First-principles data

According to r2SCAN, the Cl_{C}–P_{C} pair in 4H-silicon carbide (lowest-energy configuration for each charge state) (remark: the pair may not be bound; not checked against measurements) has a relaxation volume (charge +1, Fermi level at the valence band top) of 25.4 Å³, a relaxation volume (charge +1, Fermi level at the conduction band bottom) of 25.8 Å³, a slope of the formation energy with tensile biaxial strain in the (001) plane (charge +1, Fermi level at the valence band top) of -674 meV/%, a slope of the formation energy with tensile strain under uniaxial stress along [100] (charge +1, Fermi level at the valence band top, minimum over orientations) of -305 meV/% and a slope of the formation energy with tensile strain under uniaxial stress along [100] (charge +1, Fermi level at the valence band top, maximum over orientations) of -243 meV/%. According to r²SCAN on HSE06 geometries, the C_{O}–Zr_{Hf} pair in m-hafnium oxide (charge +3, spin 1/2, on the O site with 3 Hf at a mean 2.08 Å, about C1 symmetry, nucleus: Hf with 6 O at 2.06 to 2.19 Å and 1 C at 2.31 Å, 2.31 Å from the atom with the most spin) (remark: the isotropic part lacks core polarization) has an isotropic ¹⁷⁷Hf hyperfine coupling a of 15.8 MHz and an axial ¹⁷⁷Hf hyperfine coupling b (A∥ = a + 2b) of 10.4 MHz. At the PBEsol ΔSCF on r²SCAN geometries level, a Ta atom (bonded to 6 N at 1.78 to 2.54 Å; bonded to the added N; in the electrode's outer plane) at interstitial N (2.0 Å into the amorphous SiO2 from the electrode's outer plane) in a stack of TaN(001)/a-SiO2/TaN(001) MIM structure with 4.0 added oxygen atoms per nm² (remark: atoms' shifts narrowly missed their lab check; one small model of the interface; atoms move off their sites) shows a difference of the Ta 4f binding energy from that of gaseous TaF5 (the solid's counted from the Fermi level, and the gas's from the vacuum level) of -11.27 eV, a core-level Ta 4f binding-energy shift (relative to the mean line inside the electrode without the defect) of 0.09 eV, an initial-state part of the Ta 4f shift (relative to the mean line inside the electrode without the defect) of -0.30 eV and a final-state (screening) part of the Ta 4f shift (relative to the mean line inside the electrode without the defect) of 0.39 eV. At the r²SCAN on HSE06 geometries level, the C_{N}–Mg_{Al} pair in aluminum nitride (AlN) (charge -1, spin 1/2, about C3v symmetry, nucleus: Al with 4 N at 1.90 to 1.93 Å, 2.82 Å from the atom with the most spin) shows a quadrupole coupling eQVzz/h of ²⁷Al of 3.95 MHz and a net spin on the atom (in its Voronoi cell) of 0.004 electrons. At the r2SCAN level, an In atom (bonded to 5 O; to 6 O without the defect; 2.99 Å from the defect) at interstitial H (charge -1; as a hydroxyl; nearest metals In at 2.5 Å, In at 2.6 Å, In at 2.6 Å, In at 2.7 Å and In at 3.0 Å) in non-crystalline In2O3 (remark: such values missed their lab check, which had only other elements; a learned potential made the glass; it may ionize in a larger cell; metals trap two of the electrons, and in HSE06 such forms are almost never as stable as charge +1; includes a lasting rearrangement of the glass; the sign means little, as η is near 1) shows a quadrupole coupling C_Q of ¹¹⁵In of 195 MHz and a field-gradient asymmetry η of 0.94. At the r2SCAN level, an H atom (neighbours Ga at 1.57 Å (which has 4 O); nearest O at 2.34 and 2.44 Å) at interstitial H (charge -1; as H on metal; nearest metals Ga at 1.6 Å, Zn at 2.4 Å, Ga at 2.8 Å, Zn at 2.9 Å and Ga at 3.0 Å) in amorphous In-Ga-Zn-O (In:Ga:Zn = 1:4:1) (remark: such values missed their lab check, which had only other elements; a learned potential made the glass; usually not the lowest form at this charge) shows a quadrupole coupling C_Q of ²H of 0.069 MHz and a field-gradient asymmetry η of 0.05. According to r²SCAN+rVV10 on rescaled rev-vdW-DF2 geometries, inward diffusion of B at the Ru(10-10) surface (1.4 B atoms/nm², from its most stable site up to 2.15 Å deep to that 2.15 to 4.3 Å deep) (remark: not checked against measurements; a host atom moved far off its site) has an overall barrier (without zero-point energy) of 2.62 eV. According to r2SCAN, Ru solute atom in the Σ9 (114)/[1-10] symmetric tilt GB of face-centred cubic Rh (Rh-site substitution in the boundary plane, coverage one solute per 1.23 nm²) (remark: this method missed its lab check) has a segregation energy from a substitutional site in bulk Rh (negative if bound) of -0.02 eV. At the RPBE//r²SCAN+rVV10 level, the reaction HF(g) → F(surface) + 1/2 H2(g) on initially bare W(100), after adsorbing 7.5 F per nm² (0.80 nm² cell) (remark: r2SCAN+rVV10 missed its lab check; r2SCAN+rVV10's magnetism here may be an artefact) shows a mean reaction energy (from zero up to this coverage) of -1.62 eV. At the PBEsol on HSE06 geometries level, In_{P} in indium phosphide (InP) (charge +3, spin 1/2, about Cs symmetry, nucleus: In with 4 P at 2.54 to 2.57 Å, 6.52 Å from the atom with the most spin, mean of 2 alike) (remark: this charge is never the stable one; the isotropic part lacks core polarization) shows an isotropic ¹¹⁵In hyperfine coupling a of 22.4 MHz and an axial ¹¹⁵In hyperfine coupling b (A∥ = a + 2b) of 4.42 MHz. At the r²SCAN+rVV10 level, one Ca atom on free-standing monolayer h-BN with a Stone-Wales defect (at its deepest site) (remark: the atom heals the defect) shows a height above the sheet's mid-plane of 3.55 Å, a Bader charge of Ca of 0.14 e, a Hirshfeld moment of Ca of 0.00 μB, a net spin moment of 0.0 μB, a shortest Ca-N distance of 3.54 Å and a shortest Ca-B distance of 3.82 Å. According to HSE06 ΔSCF, an O atom (bonded to 4 Al at 1.84 to 2.20 Å; 4.3 Å from the defect's centre; 3.1 Å into the amorphous Al2O3 from the interface at the Si face (0001) of 4H-SiC) at an O vacancy (charge +2; 5.3 Å into the amorphous Al2O3 from the interface at the C face (000-1) of 4H-SiC) in a stack of Al2O3 layer on the 4H-SiC(0001) surface (remark: atoms' shifts narrowly missed their lab check; one small model of the interface; includes a wider rearrangement of the stack; not converged with the cell's size) has a core-level O 1s binding-energy shift (relative to the mean line inside the amorphous Al2O3 without the defect) of 0.27 eV. At the r2SCAN level, the F_{Te}–Vac_{Cd} pair in cadmium telluride (CdTe) (lowest-energy configuration for each charge state) (remark: not checked against measurements) shows a transition level above valence band (+1/-1) of 0.03 eV, a pressure coefficient of the transition level's height above the valence band (+1/-1) of -73 meV/GPa and a pressure coefficient of the transition level's depth below the conduction band (+1/-1) of 153 meV/GPa. At the HSE06 level, the F_{O}–W_{In} pair in IGZO (InGaZnO4) in P2/m (cation-ordered cell, In site with 6 O neighbours (mean In–O 2.19 Å), O site with 1 Ga + 3 In neighbours (mean 2.15 Å), total moment 1 μB at q = +3 and 2 μB at q = +2) (remark: the pair isn't bound at some charges; such energies were too low in their lab check) shows a vertical photoionization energy (electron release from charge +2) of 1.63 eV and a vertical emission energy if radiative (hole capture at charge +2) of 1.39 eV. According to r²SCAN+rVV10, Cu/Al(111) (single adatom, 1.5% biaxial compression) has an energy change on exchange with a surface atom of -0.289 eV. At the r2SCAN level, an O atom (bonded to 1 In and 2 Ga; 2.36 Å from the defect) at an O vacancy (charge +2; the missing O was bonded to 1 In and 2 Ga; nearest metals Ga at 1.9 Å, Ga at 2.1 Å, In at 2.4 Å, In at 3.4 Å and In at 3.6 Å) in a-InGaO (In:Ga = 1:1) (remark: not checked against measurements; a learned potential made the glass; without the cell's charged background, about 0.2 eV higher per unit of positive charge; with the core hole its sign may differ) shows an initial-state O 1s binding-energy shift (relative to its element's mean in the defect-free film) of 0.56 eV and an initial-state O 1s binding-energy shift (relative to the same atom without the defect) of 0.24 eV.